DFT results

* Zr4C2TeSe (P-6m2), (11-20) surface, 3.5 Å film: HSE06 E_vac − EF 4.0 eV
* InAlBSb3 (Cm), (010) surface, 4.2 Å film: LDA ionization potential (IP) 5.1 eV
* orthorhombic LaMn2NSi (Cmcm), (100) facet, 5.7 Å film: PBEsol+DMFT (remark: not the ground state) maximum dynamically screened moment of a d shell in the paramagnetic state 3.008 μB, largest instantaneous d-shell magnetic moment 3.308 μB
* rhombohedral AgMg4PdPt2 (R-3m), (11-20) facet, 6.7 Å film: PBEsol (remark: doubtful) N(E) within ~0.2 eV of EF 0.399 states/eV per atom
* cubic GaMgPd2 (Fm-3m): HSE06 N(E) within ~0.4 eV of EF 0.298 states/eV per atom
* tetragonal Mg3RhSc4 (P4/mmm), (110) facet, 4.6 Å film: PBEsol E_vac − EF 3.3 eV
* Pt4ZnAl3 (I4/mmm): r2SCAN N(E) within ~0.2 eV of EF 0.369 states/eV per atom
* CaMnRuSi2 (I-4m2), (100) surface, 7.9 Å film: HISS magnetization M 0.7 μ_B/atom
* hexagonal CN2Nb3 (P-62m): PET-OMAD-S (machine-learned potential) stiffness matrix element C44 159.7 GPa, VRH Poisson's ratio 0.247, aggregate compressional wave velocity VP 8.012 km/s, transverse sound velocity vt of the polycrystalline aggregate 4.645 km/s, Debye temperature from elastic wave velocities 693.2 K
* Au5CaLa4, thin (110)-oriented layer, about 10 Å thick ({110} on the underlying cubic axes), with Y for the outermost Ca: vdW-DF3-opt2 E_vac − EF 3.2 eV
* Pb3S2Se (P21/m), (100) surface, 14.6 Å film: HSE06 theoretical Eg^dir 1.225 eV
* rhombohedral C7GeSi6Sn2 (R3m), neutral Ge_i defect, 48-atom cell: r2SCAN N(E) within ~0.4 eV of EF 0.077 states/eV per atom
* AgMnO4 (P21/c), (010) surface, 8.3 Å film: HSE12s theoretical Eg^dir 1.758 eV
* orthorhombic AgAu7In6Sn2 (Pmm2): r²SCAN+SOC N(E) within ~0.4 eV of EF 0.315 states/eV per atom
* rhombohedral Hf2PSe (R3m): SCAN+rVV10 enthalpy of formation -1.3 eV per atom
* orthorhombic Pb4Se2SnTe3 (Imm2), neutral Vac_Te defect (site 3 of 3), 30-atom cell, from the pure elements: HSE06 formation energy E_f 2.2 eV
* monoclinic C4F4N4SSe3Sn4 (Pm): rev-vdW-DF2 ΔE_mix vs. Pnma SnSCNF and Pnma SnSeCNF 0.105 meV/atom
* CrGaSe3 (Cc): rVV10 largest local magnetic moment (spin contribution) 2.933 μB
* monoclinic CGe2Si (Pm), Ga_Si defect (next to 3 C), 1 in 6: SG4 (remark: doubtful: the average over energy may be far from the value at the Fermi level itself, and can even change the other way) N(E) within ~0.4 eV of EF 0.088 states/eV per atom
* cubic AlFe2Mn (Fm-3m), vanadium atom occupying a Mn lattice site, 1 in 8: PET-OMat-S (machine-learned potential) (remark: not the ground state) substitution energy E_sub -1.0 eV
* monoclinic Pt3Sn4 (C2/m), (001) facet, 16.2 Å film: mBEEF E_vac − EF 4.6 eV
* trigonal Hf2Se6Sn (P-31m), two-dimensional crystal, 4 layers: r²SCAN+D3(BJ) energy of cleavage 0.3 J/m2
* monoclinic AlLaZn (C2/m), (110) facet, 7.9 Å film: HSE06 (remark: doubtful: it includes the strain energy of another functional's geometry) surface energy γ 1.4 J/m2
* CaSn2S3 (I4/mmm), In substituting for Sn, 1 in 10: PBEsol theoretical E_LUMO − E_HOMO 0.000 eV